Calculations on Ca$_{2}$HfMoO$_{6}$ (#14) with r2SCAN+U shifted to the HSE06 gap yield a refractive index at 589 nm (along c) of 2.26, a refractive index at 589 nm (perpendicular to the bc plane) of 2.24 and a refractive index at 589 nm (along b) of 2.27. Calculations on C$_{9}$H$_{10}$N$_{2}$ (#4) with r2SCAN+rVV10 shifted to the HSE06 gap yield a refractive index at 589 nm (along b) of 1.70, a refractive index at 589 nm (at 7° from a) of 1.78 and a refractive index at 589 nm (nearly perpendicular to the ab plane) of 1.84. Calculations on K2BaZn2O4 (C2/m) with r2SCAN shifted to the HSE06 gap yield a refractive index at 589 nm (at 14° from a) of 1.77, a refractive index at 589 nm (along b) of 1.82 and a refractive index at 589 nm (at 54° from c) of 1.88. Calculations on K$_{2}$CdPu$_{3}$O$_{12}$ (#13) with r2SCAN shifted to the HSE06 gap yield a refractive index at 589 nm (at 28° from a) of 2.16, a refractive index at 589 nm (along b) of 2.28 and a refractive index at 589 nm (at 56° from c) of 2.34.